Zn₃Pt₄Li (P4/mmm) by r2SCAN -> G 47 GPa, Young's modulus (Y) 127 GPa
TiNdKO₄ (P4/nmm) by r²SCAN+rVV10 -> G 51 GPa, Young's modulus (Y) 133 GPa
KRh2Ge2 (I4/mmm) by r2SCAN -> G 33 GPa, Young's modulus (Y) 78 GPa
PbIr₄B₄ (P4₂/n) by PBE -> G 69 GPa, Young's modulus (Y) 188 GPa